Within vdW-DF2, the (110) surface of CuBi3O6 (P2/m) (9.5 Å film) is found to have an electron affinity of 5.17 eV.
A 2D sheet of TiSn₃S₂Se₆ (No. 8) (1-layer-thick film) was studied in r2SCAN+rVV10+SOC, where its electron affinity equals 5.88 eV.
Within DFT-r2SCAN, a slab cut parallel to the (110) plane of ordered Cd₀.₅Zn₀.₅S (thickness ≈ 10 Å, indexed as {21-30} in the underlying hexagonal cell, Se substituted for the outermost S) is found to have an electron affinity of 4.02 eV.
Pb₃Se₂Te(101̄0) surface (No. 164) (t_film = 11.4 Å) was studied in r2SCAN+rVV10, where its electron affinity equals 3.96 eV.
Within r2SCAN+D3(BJ), MgBeSn₂As₄(100) surface (No. 82) (t_film = 5.8 Å) is found to have an electron affinity of 4.27 eV.
A (11-20) film of Rb2K2BeAs2 (about 8 Å thick (on the ordered crystal's own axes), with Zn for the outermost Be) was studied in DFT-HSE06, where its electron affinity equals 2.30 eV.
CsPb₂Cl₅(100) surface (No. 71) (t_film = 4.3 Å) was studied in DFT-HSE06, where its electron affinity equals 2.22 eV.
Zn substituting for Ga in a sheet of In3GaSe3S (1 in 4) was studied in DFT-r2SCAN (remark: doubtful), where its electron affinity equals 5.55 eV.